DFT results

Y3GaS6 (Cmc21) was studied in r²SCAN (remark: signs depend on the cell's orientation), where its piezoelectric stress coefficient (e15) equals 0.06 C/m², its piezoelectric stress coefficient (e24) equals -0.03 C/m², its piezoelectric stress coefficient (e31) equals -0.09 C/m², its piezoelectric stress coefficient (e32) equals -0.20 C/m² and its piezoelectric stress coefficient (e33) equals 0.11 C/m².

Within r²SCAN, AgCuO₄Y₂ (P-6m2) (remark: signs depend on the cell's orientation) is found to have a piezoelectric stress coefficient (e22) of 0.02 C/m².

Within r²SCAN, Al₂MgO₆Sn (R3) (remark: signs depend on the cell's orientation) is found to have a piezoelectric stress coefficient (e11) of -0.13 C/m², a piezoelectric stress coefficient (e14) of 0.07 C/m², a piezoelectric stress coefficient (e15) of 0.42 C/m², a piezoelectric stress coefficient (e22) of 0.10 C/m², a piezoelectric stress coefficient (e31) of 0.37 C/m² and a piezoelectric stress coefficient (e33) of 1.44 C/m².

O₇SeTe₂ (Pmn2₁) was studied in r2SCAN+rVV10 and r2SCAN (remark: signs depend on the cell's orientation), where its piezoelectric stress coefficient (e15) equals 0.30 C/m², its piezoelectric stress coefficient (e24) equals 0.04 C/m², its piezoelectric stress coefficient (e31) equals 0.67 C/m², its piezoelectric stress coefficient (e32) equals 0.58 C/m² and its piezoelectric stress coefficient (e33) equals 0.67 C/m².

GaHfO₆Sb (P4₂nm) was studied in r²SCAN (remark: signs depend on the cell's orientation), where its piezoelectric stress coefficient (e15) equals -0.31 C/m², its piezoelectric stress coefficient (e31) equals -0.24 C/m² and its piezoelectric stress coefficient (e33) equals 0.10 C/m².

MnC₆N₂H₄Br₂ (P2₁) was studied in r2SCAN+rVV10 and HSE06 (remark: signs depend on the cell's orientation), where its piezoelectric stress coefficient (e14) equals 0.01 C/m², its piezoelectric stress coefficient (e16) equals 0.04 C/m², its piezoelectric stress coefficient (e21) equals 0.02 C/m², its piezoelectric stress coefficient (e22) equals 0.05 C/m², its piezoelectric stress coefficient (e23) equals 0.06 C/m² and its piezoelectric stress coefficient (e25) equals 0.02 C/m².

FeNi₂O₆Ta (R3) was studied in r2SCAN+U and HSE06 (remark: signs depend on the cell's orientation), where its piezoelectric stress coefficient (e11) equals 0.04 C/m², its piezoelectric stress coefficient (e14) equals 0.28 C/m², its piezoelectric stress coefficient (e15) equals 1.45 C/m², its piezoelectric stress coefficient (e22) equals 0.58 C/m², its piezoelectric stress coefficient (e31) equals 0.41 C/m² and its piezoelectric stress coefficient (e33) equals 0.74 C/m².

CsTaB2O6 (Pmn21) was studied in r²SCAN (remark: signs depend on the cell's orientation), where its piezoelectric stress coefficient (e15) equals 0.25 C/m², its piezoelectric stress coefficient (e24) equals -0.21 C/m², its piezoelectric stress coefficient (e31) equals 1.08 C/m², its piezoelectric stress coefficient (e32) equals -0.09 C/m² and its piezoelectric stress coefficient (e33) equals 0.15 C/m².